Computed values

crystal, space group, functional, position of the reflectivity dip [nm], reflectance at the dip [%]
YPdAu₂, "Fmmm, #69", DFT (r2SCAN), 520, 42
MgRhPdSb, "F-43m, #216", DFT (r2SCAN), 620, 31
ε-NbN, P63/mmc, DFT (r2SCAN), 440, 42
Ti₂RuRh, "Fm-3m, #225", DFT (r2SCAN), 660, 48
HfNiIr₂, "P4/mmm, #123", DFT (r2SCAN), 580, 49
Y₂Mn₂C₃, "C2/m, #12", DFT (r2SCAN), 530, 40
Co9S8, Fm-3m, DFT (r2SCAN), 690, 54
Ti₂PdPtCu₂Al₂, "P-4m2, #115", DFT (r2SCAN), 420, 37
Gd₂Ag, "I4/mmm, #139", DFT (r2SCAN), 670, 50
Y₂Al₃, "Immm, #71", DFT (r2SCAN), 440, 48
MnAu2, I4/mmm, DFT (r2SCAN), 400, 34
Ag₅Zn₂Al₄, "C2/m, #12", DFT (r2SCAN), 720, 66
Ca₂CeN₂, "R-3m, #166", r2SCAN+rVV10, 700, 15
Pr2BiO2, I4/mmm, DFT (r2SCAN), 550, 9
Ti₆AlSb₂, "P-62m, #189", DFT (r2SCAN), 550, 45
MoRu₂, "C2/m, #12", DFT (r2SCAN), 550, 64
NdRhSn, "P-62m, #189", DFT (r2SCAN), 440, 45
MgNi₆Sn₆, "P6/mmm, #191", DFT (r2SCAN), 400, 46
Ca2RhB, R3m, r2SCAN+rVV10, 660, 50
Sc6PTe3S2, C2/m, DFT (r2SCAN), 450, 25
AgZn₂Al, "Pmmm, #47", DFT (r2SCAN), 440, 71
Sr₂NiP, "R3m, #160", r2SCAN+rVV10, 530, 35
Ca₂InSn₂, "P4/mbm, #127", DFT (r2SCAN), 690, 49
BaLa₂ScO₅, "Immm, #71", DFT (r2SCAN), 490, 11
HfTaZn₄, "F-43m, #216", DFT (r2SCAN), 410, 40
Ti₄NiRh, "P4/mmm, #123", DFT (r2SCAN), 420, 48
TbNiAl, "P-62m, #189", DFT (r2SCAN), 740, 51
BaAg₂In₆, "P4/mmm, #123", DFT (r2SCAN), 580, 74
Hf₂PdZn₃, "Fmmm, #69", DFT (r2SCAN), 740, 54
CaMg₄Ir, "Pmma, #51", DFT (r2SCAN), 480, 52
BaPt₄Sn₁₂, "Im-3, #204", DFT (r2SCAN), 640, 50
Mg₂CuAu₄In, "R-3m, #166", DFT (r2SCAN), 690, 72